DFT results

N on O's site in amorphous In-Zn oxide (In:Zn = 2:1), at an O site originally bonded to Zn at 2.07 Å, Zn at 2.10 Å, In at 2.17 Å, In at 2.32 Å
functional: HISS
remark: a learned potential made the glass; not checked against measurements, and a related check on crystals missed; a single hole may be bound too weakly; one site in one model
effective correlation energy U: 0.08 eV

H_i in the interfacial region of SiO2 on Si(110), 0.1 Å into the Si from interface 2, bonded to 2 Si at charge +1, bonded to 1 Si at charge -1
functional: HSE06 hybrid DFT
remark: one site in one model; its depth differs with its charge; this method missed its lab check
effective correlation energy U (charge 0): -0.39 eV

O interstitial in amorphous In-Ga-Zn-O (In:Ga:Zn = 2:1:1), at a site where it rests at charge 0 as a peroxide ion, with O bonded to In at 2.25 Å, In at 2.38 Å, In at 2.43 Å, and O bonded to In at 2.27 Å, Ga at 2.34 Å, In at 2.47 Å
functional: r2SCAN meta-GGA
remark: a learned potential made the glass; not checked against measurements, and a related check on crystals missed; a single hole may be bound too weakly; one site in one model; includes a lasting rearrangement of the glass
effective correlation energy U: -0.34 eV

+2 charge state of a peroxide created by self-trapping of holes in a-Ga-Zn-O (Ga-to-Zn ratio of 1 to 1), on atoms within a few Å of an O site at the top of the valence band, originally bonded to Zn at 1.90 Å, Zn at 1.91 Å, Zn at 1.93 Å
functional: r2SCAN meta-GGA
remark: a learned potential made the glass; not checked against measurements, and a related check on crystals missed; a single hole may be bound too weakly; one site in one model; the holes would rather be in the valence band
effective correlation energy U: 0.08 eV

O interstitial in amorphous Ga2O3, at a site where it rests at charge 0 as a peroxide ion, with O bonded to Ga at 1.89 Å, Ga at 2.02 Å, and O bonded to Ga at 1.88 Å, Ga at 2.05 Å
functional: HSE06 hybrid DFT
remark: a learned potential made the glass; not checked against measurements, and a related check on crystals missed; a single hole may be bound too weakly; one site in one model
effective correlation energy U: -1.11 eV

nitrogen-on-oxygen substitutional defect in amorphous indium-gallium-zinc oxide (In:Ga:Zn molar ratio of 5:1:3), at an O site originally bonded to Zn at 2.10 Å, In at 2.10 Å, In at 2.12 Å, In at 2.33 Å
functional: r2SCAN meta-GGA
remark: a learned potential made the glass; not checked against measurements, and a related check on crystals missed; a single hole may be bound too weakly; one site in one model
effective correlation energy U: 0.31 eV

V_O near the nitrided SiO2/polar-face 4H-SiC interface, 0.6 Å into the amorphous SiO2 from interface 2, the C face, (000-1), of 4H-SiC against nitrided SiO2, at a site bonded to 1 C + 1 Si
functional: HSE06 hybrid DFT
remark: one site in one model; this method missed its lab check
effective correlation energy U (charge -1): -1.54 eV

amorphous indium zinc oxide (In:Zn = 5:1 in atomic ratio) with interstitial oxygen, at a site where it rests at charge 0 as a peroxide ion, with O bonded to In at 2.31 Å, In at 2.36 Å, In at 2.42 Å, and O bonded to Zn at 2.06 Å, In at 2.20 Å, In at 2.39 Å
functional: r2SCAN meta-GGA
remark: a learned potential made the glass; not checked against measurements, and a related check on crystals missed; a single hole may be bound too weakly; one site in one model; a lower form of another sort isn't counted
effective correlation energy U: -0.70 eV